First-principles data

Task: estimate the r2SCAN+rVV10 result for the reaction Y(MeCp)3 → C18H20Y* + H* (by C-H scission, on the surface's metal atoms; Y(MeCp)3 = tris(methylcyclopentadienyl)yttrium) at a full inhibitor layer of butanethiol (bound by BuSH → C4H9S* + ½ H2; 5.6 per nm²) on clean TiN(100) (1.78 nm² surface unit cell) (remark: not checked against measurements; from a constrained structure, not a true saddle; its electronic state is in doubt; the inhibitors move aside, over an unknown barrier; the reference layer relaxed to a lower form).
Answer: activation energy E$_a$ referenced to the adsorbed state 5.55 eV

Task: estimate the rev-vdW-DF2//r2SCAN+rVV10 result for the reaction C6H6N* + H* → aniline at a full inhibitor layer of aniline (bound by aniline + NH2* → C6H6N* + NH3; 3.8 per nm²) on aminated monoclinic HfO2(001), with 3.8 bridging NH2 and 3.8 bridging OH per nm² (1.06 nm² cell) (remark: r2SCAN+rVV10 missed its lab check on layers' densities and losses; the slab has a lower form).
Answer: barrier height 0.77 eV, reaction energy ΔE, products in the adsorbed state -0.06 eV, reaction energy to the separated products 1.43 eV and desorption energy of the gaseous by-product 1.48 eV

Task: estimate the optB88-vdW//r2SCAN+rVV10 result for the reaction Si-H* + RuCp2 → Si-Ru(C5H5)* + CpH (RuCp2 = bis(cyclopentadienyl)ruthenium) on (0001) surface of β-Si$_3$N$_4$ bearing 6.0 Si-H bonds and 6.0 NH groups per square nanometer (1.50 nm² surface unit cell) (remark: r2SCAN+rVV10 missed its lab check on barriers; a lower path may exist).
Answer: activation energy E$_a$ referenced to the adsorbed state 2.48 eV and apparent barrier (transition state vs. separated reactants) 1.75 eV